At the DFT-r2SCAN level, SnInCoLa2 [P4/mmm] shows a volume of 27.0 Å³/atom.
At the DFT-r2SCAN level, Ca2Pt7InP3 [I-4m2] shows a width of hyperbolic range of 0.00 eV and a mean interband ε2 from 800 to 2500 nm of 34.
At the DFT-r2SCAN level, Al3NiMg2 [P63/mmc] shows an electrons per atom (filled shells, Ni 3d) of 9.0, a band centre from the Fermi level (filled shells, Ni 3d) of -2.19 eV, an electrons per atom (filled shells, Al 3p) of 2.8 and a band centre from the Fermi level (filled shells, Al 3p) of -3.67 eV.
According to DFT-r2SCAN, the 193Ir Mössbauer spectrum of CaCoIrGe2 [I-4m2] has an isomer shift against Ir metal (Ir) of -0.12 mm/s.